compound & theory & remark & formation energy [eV atom⁻¹] \\
\hline
amorphous Al38Y35La18Si9 oxide & r²SCAN & a learned potential made the glass & -3.461 \\
Si0.81Sc0.19O1.659N0.164 glass & r²SCAN & a learned potential made the glass & -2.824 \\
amorphous Al66Mg23Si11 oxide & r²SCAN & a learned potential made the glass & -3.059 \\
amorphous Ge15Te85 & r2SCAN+D3 & a learned potential made the glass & 0.0873 \\
amorphous Al61Si34Ti5 oxide & r²SCAN & a learned potential made the glass & -3.038 \\
(SiO2)0.57(MgO)0.355(Y2O3)0.075 glass & r²SCAN & a learned potential made the glass & -3.05 \\
(SiO2)0.75(Al2O3)0.25 glass & r²SCAN & a learned potential made the glass & -2.957 \\
Ga11Ge13.5Sb13Se62.5 glass (at.%) & r2SCAN+D3 & a learned potential made the glass & -0.304 \\
amorphous Si20Se60Te20 & r2SCAN+D3 & a learned potential made the glass & -0.202 \\
Si10As24Sb12Te42.7Se11.3 glass (at.%) & r2SCAN+D3 & a learned potential made the glass & -0.00238 \\
Ge21Te17.4S61.6 glass (at.%) & r2SCAN+D3 & a learned potential made the glass & -0.134 \\
amorphous Ge19Se54.3Te26.7 & r2SCAN+D3 & a learned potential made the glass & -0.0678 \\
Si9As31Sb17Te43 glass (at.%) & r2SCAN+D3 & a learned potential made the glass & 0.0481 \\
Ge6As48Se46 glass (at.%) & r2SCAN+D3 & a learned potential made the glass & -0.0194 \\
(SiO2)0.734(Al2O3)0.266 glass & r²SCAN & a learned potential made the glass & -2.97 \\
Ge19Sb7Se34S40 glass (at.%) & r2SCAN+D3 & a learned potential made the glass & -0.153 \\